{"compound": "Ag₂ZnCd", "space_group": "I-4m2", "system": "on the lattice of Ag2ZnIn", "method": "r2SCAN", "remark": "doubtful", "ρ × λ parallel to the c axis [10⁻¹⁶ Ω m²]": 8.863}
{"compound": "V2Ta3", "space_group": "R-3m", "system": "on the lattice of V2Mo3", "method": "PBEsol", "ρ × λ parallel to the c axis [10⁻¹⁶ Ω m²]": 4.962}
{"compound": "AgNiSn", "space_group": "P4/nmm", "method": "r2SCAN", "ρ × λ parallel to the c axis [10⁻¹⁶ Ω m²]": 13.77}
{"compound": "PtPdNi₂Si₂", "space_group": "P3m1", "method": "r2SCAN", "ρ × λ parallel to the c axis [10⁻¹⁶ Ω m²]": 12.16}
{"compound": "IrCuPt₄", "space_group": "I422", "method": "PBEsol", "ρ × λ parallel to the c axis [10⁻¹⁶ Ω m²]": 7.449}
{"compound": "Mg₃Cu₂", "space_group": "P-3m1", "system": "on the lattice of Mg3Zn2", "method": "r2SCAN", "ρ × λ parallel to the c axis [10⁻¹⁶ Ω m²]": 8.281}
{"compound": "Ag₄IrCu", "space_group": "I422", "system": "on the lattice of Mg4IrCu", "method": "BEEF-vdW", "ρ × λ parallel to the c axis [10⁻¹⁶ Ω m²]": 19.13}
{"compound": "RuNi₃Si₂", "space_group": "P4mm", "method": "r2SCAN", "ρ × λ parallel to the c axis [10⁻¹⁶ Ω m²]": 18.60}
{"compound": "W₂N", "space_group": "P6₃/mmc", "method": "r2SCAN", "ρ × λ parallel to the c axis [10⁻¹⁶ Ω m²]": 8.151}
{"compound": "LaCuAlSi₂", "space_group": "I4mm", "method": "r2SCAN", "ρ × λ parallel to the c axis [10⁻¹⁶ Ω m²]": 48.50}
{"compound": "Lu3As2S", "space_group": "P-3m1", "system": "on the lattice of Sc3As2S", "method": "PBEsol", "ρ × λ parallel to the c axis [10⁻¹⁶ Ω m²]": 24.41}
{"compound": "HfTiNbC3", "space_group": "I4mm", "method": "r2SCAN", "ρ × λ parallel to the c axis [10⁻¹⁶ Ω m²]": 12.13}
{"compound": "AgCuGa₂", "space_group": "I-4m2", "method": "PBEsol", "remark": "doubtful", "ρ × λ parallel to the c axis [10⁻¹⁶ Ω m²]": 7.545}
{"compound": "TaRu₃Si₂", "space_group": "P4/mmm", "method": "PBEsol", "ρ × λ parallel to the c axis [10⁻¹⁶ Ω m²]": 34.91}
{"compound": "BaRhGe₃", "space_group": "I4mm", "method": "PBEsol", "ρ × λ parallel to the c axis [10⁻¹⁶ Ω m²]": 16.50}
{"compound": "Ba2Ag", "space_group": "I4/mcm", "system": "on the lattice of Ca2Ag", "method": "PBEsol", "ρ × λ parallel to the c axis [10⁻¹⁶ Ω m²]": 17.11}
{"compound": "SrZnGa4", "space_group": "P6/mmm", "method": "PBEsol", "ρ × λ parallel to the c axis [10⁻¹⁶ Ω m²]": 18.41}
{"compound": "Sr₂Al₃Zn", "space_group": "R-3m", "method": "PBEsol", "ρ × λ parallel to the c axis [10⁻¹⁶ Ω m²]": 14.06, "Hill-averaged Poisson ratio": 0.201, "vL (polycrystal) [km/s]": 5.021, "transverse wave speed cT in a polycrystalline solid [km/s]": 3.073, "Debye temperature from elastic wave velocities [K]": 357.8}
{"compound": "Hf₂VAu", "space_group": "P4/mmm", "method": "r2SCAN", "ρ × λ parallel to the c axis [10⁻¹⁶ Ω m²]": 13.19}
{"compound": "MgSn₅", "space_group": "P-62m", "method": "PBEsol", "ρ × λ parallel to the c axis [10⁻¹⁶ Ω m²]": 9.139}
{"compound": "ZrTiCu", "space_group": "P4/mmm", "method": "r2SCAN", "ρ × λ parallel to the c axis [10⁻¹⁶ Ω m²]": 37.99}
{"compound": "Pd₂CdCu₃", "space_group": "P4/mmm", "method": "r2SCAN", "ρ × λ parallel to the c axis [10⁻¹⁶ Ω m²]": 13.44}
{"compound": "Zr₂InAlC", "space_group": "P4/mmm", "method": "r2SCAN", "ρ × λ parallel to the c axis [10⁻¹⁶ Ω m²]": 10.27}
{"compound": "Lu₃GeS₂", "space_group": "P-3m1", "system": "on the lattice of Sc3GeS2", "method": "r2SCAN", "ρ × λ parallel to the c axis [10⁻¹⁶ Ω m²]": 24.83}